Formula  Symmetry  Functional  Result
Ti2TaNi2Al5  P4/mbm, tetragonal  r2SCAN  ε2 at 3 eV excluding the intraband (Drude) term 12; ε2 at 5 eV excluding the intraband (Drude) term 11
TaNbVW  Pmmm  r2SCAN  ⟨V_Bader⟩(Ta) 17.1 Å^3; ⟨V_Bader⟩(Nb) 15.9 Å^3; ⟨V_Bader⟩(V) 12.7 Å^3; ⟨V_Bader⟩(W) 20.5 Å^3
CaScAu4Ga2  R-3m  r2SCAN  average volume per atom 19.2 Å³/atom
Sr2ScAlSe5  Cmc21, orthorhombic  r2SCAN+rVV10  electron DOS effective mass 0.78 m₀; conduction-band effective DOS at 300 K 1.7e+19 cm^-3; spacing of the two lowest CBs 0.30 eV; hole effective mass 1.1 m₀; valence band DOS mass 1.4 m₀; effective DOS Nv (T = 300 K) 4.2e+19 cm^-3